First-principles data

Sr2HfSnO6 [P21/c], neutral Sn-on-Sr antisite, 40-atom cell, from the pure elements
functional: r2SCAN+rVV10
remark: doubtful: it includes the strain energy of another functional's geometry
formation enthalpy: 5.07 eV

orthorhombic CdSr$_2$O$_3$ [Immm, orthorhombic], neutral F interstitial, 30-atom simulation cell, with respect to the elemental phases
functional: r2SCAN meta-GGA
formation enthalpy: -1.06 eV